DFT results

anatase TiO2/SiO2 (100) superlattice, 1 and 1 cation planes in turn, stress-free, space group P21/m, the ideal anatase cell's axes by DFT (LDA) (remark: the same calculation in r2SCAN+rVV10 missed its lab check) → ω_soft (E ∥ a) 432 cm⁻¹, soft TO mode frequency for E ∥ b 416 cm⁻¹, frequency of the soft mode polarized along c 511 cm⁻¹, a-axis soft-mode contribution normalized to the a-axis ionic dielectric constant 0.42, relative weight of the soft mode in the phonon part of the permittivity (E ∥ b) 0.21, relative weight of the soft mode in the phonon part of the permittivity (E ∥ c) 0.76
anatase TiO2:Mg (1 Mg replacing Ti, 1 O vacancy, 8-formula-unit cell), lowest-energy configuration found, zero stress, space group Cm, ideal anatase axes with a ≤ b by DFT-PBEsol (remark: the same calculation in r2SCAN+rVV10 missed its lab check; the anatase cell is probably only metastable; the cell is polar, so this may be a frozen ferroelectric's response) → ω_soft (E ∥ a) 175 cm⁻¹, soft TO mode frequency for E ∥ b 50 cm⁻¹, frequency of the soft mode polarized along c 342 cm⁻¹, a-axis soft-mode contribution normalized to the a-axis ionic dielectric constant 0.22, relative weight of the soft mode in the phonon part of the permittivity (E ∥ b) 0.17, relative weight of the soft mode in the phonon part of the permittivity (E ∥ c) 0.28